Within r2SCAN meta-GGA, GaCuTi₂ (P4/mmm) (remark: the magnetic order is undecided) is found to have a net magnetization of 0.45 μ_B/atom.
Within r2SCAN meta-GGA, ZnFe₃B₂ (C2/m) (remark: the magnetic order is undecided) is found to have a net magnetization of 0.00 μ_B/atom.
Within r²SCAN+U, MnP4O11 (P21/c) (remark: the magnetic order is undecided) is found to have a net magnetization of 0.00 μ_B/atom.
Within r2SCAN meta-GGA, L12 TiCo3 (Pm-3m) is found to have a net magnetization of 0.71 μ_B/atom.
Within r²SCAN+rVV10, Ag₂RbI₃ (Cmcm) is found to have a net magnetization of 0.00 μ_B/atom.
Within r2SCAN meta-GGA, Li2BaGa2Ge2 (R-3m) is found to have a net magnetization of 0.00 μ_B/atom.
Within r2SCAN meta-GGA, MnRu3Ge8 (P4/mmm) is found to have a net magnetization of 0.00 μ_B/atom.
Within r2SCAN meta-GGA, Al₃Hf₄ (P6/mmm) is found to have a net magnetization of 0.00 μ_B/atom.